MACE-MPA-0 (machine-learned potential) run on rock-salt SnSe (Fm-3m), Zn substituting for Sn, 1 in 16 finished: energy of substitution = 0.2 eV
PBEsol run on ZrTa2AlC4 (P1, no. 1) finished: average volume per atom = 11 Å³/atom
r2SCAN run on Ba2InO3F (P4/nmm, no. 129), (100) face, film thickness 10.4 Å finished: mean nearest-neighbour distance = 2.302 angstrom, geometric slab thickness excluding atomic radii = 8.595 angstrom, shortest interatomic distance d_min = 2.058 angstrom
HSE06 run on chalcopyrite ZnGeP2 (I-42d, no. 122), palladium dopant on a zinc site (Pd_Zn), 1 out of 8 (remark: doubtful) finished: energy of substitution = 1.2 eV